[HSE06 hybrid DFT] zinc-blende GaAs (F-43m), Pt on Ga's site, charge +1, spin 1, about Cs symmetry, nucleus: As with 1 Pt at 2.43 Å and 3 Ga at 2.46 to 2.50 Å, 2.43 Å from the atom with the most spin, mean of 2 alike (remark: the ground state is unsure; sensitive to the k-mesh; the isotropic part lacks core polarization; in a test radical the isotropic part was over 25% off the all-electron value): ⁷⁵As isotropic hyperfine coupling constant a_iso = 48.8 MHz, b(⁷⁵As) (anisotropic hf term, A∥ = a + 2b) = 29.1 MHz